Simulation summary

* Al3Fe4 (I4/mmm), ε_[001] = +1.5%, uniaxial: PET-OMat-S (machine-learned potential) (remark: without LO-TO splitting) highest optical phonon frequency at Γ 360 1/cm
* Zn5MgO6 (P-3m1): HSE06 theoretical band gap Eg 3.10 eV
* PdNiSn4 (P4/mmm), on the lattice of PdAuSn4: PBEsol out-of-plane (c-axis) ρλ product 14.87 10⁻¹⁶ Ω m²
* Ga3AgSc2 (Pmm2): BLYP average volume per atom 19.4 Å³ per atom
* Bi2SrO6 (P-31m), biaxial ε∥ = +1.5%, (10-10) plane: r²SCAN+SOC strain energy Es 2.702 meV atom⁻¹, mean in-plane stress (negative in compression) 1.775 GPa
* ScZrBi (I4/mmm): TM E_form -0.56 eV per atom
* ordered Sr1.5Ca0.5Ga (P4/mmm): r²SCAN+D4 average volume per atom 35.1 Å³ per atom
* ordered Rb0.5Li0.5Br (Immm): r2SCAN maximum first-shell bond length around bromine 2.572 angstrom